When a vanadium-for-Ge substitution in rutile germanium dioxide (P4₂/mnm, tetragonal) (charge 0, spin 1/2, about D2h symmetry, nucleus: Ge with 6 O at 1.87 to 1.91 Å, 3.44 Å from the atom with the most spin, mean of 4 alike) is calculated with HSE, the quadrupole coupling eQVzz/h of ⁷³Ge is 17.6 MHz, the field-gradient asymmetry η is 0.66 and the net spin on the atom (in its Voronoi cell) is 0.000 electrons.